Calculated properties

ZrIrAs (10-10) surface (space group P-62m), film 17.0 angstroms in thickness
functional: HSE06
calculated electronic band gap: 0.00 eV

In3Se2 (100) surface (space group Fdd2), film 12.1 angstroms in thickness
functional: PBEsol
average distance from each atom to its closest neighbor: 2.730 Å
slab thickness d between the centres of the outermost atoms: 12.31 Å
minimum distance between any two atoms: 2.636 Å

NaBC (space group P63/mmc), Sr atom occupying a Na lattice site (SrNa), with 7.14% strontium
functional: SOGGA11-X
remark: doubtful
total spin moment per cell: 0.000 Bohr magnetons
largest local magnetic moment (spin contribution): 0.000 Bohr magnetons

Zr6TiC7 (space group C2/m)
functional: N12
near-Fermi-level density of states (DOS, window half-width ≈ 0.4 eV): 0.175 states/eV per atom